Computed values

Q: What does r²SCAN give for interstitial H near the interface of monoclinic HfO2(001) on amorphous SiO2 (0.9 Å into the amorphous SiO2 from interface 1, bonded to 1 O at charge +1, bonded to 1 Si at charge -1) (remark: one site in one model; one charge is only metastable; the H stays a proton, with its electrons on the stack's own atoms; the same calculation in HSE06 missed its lab check)?
A: The transition level above valence band of monoclinic HfO2 (+1/0) is 4.97 eV.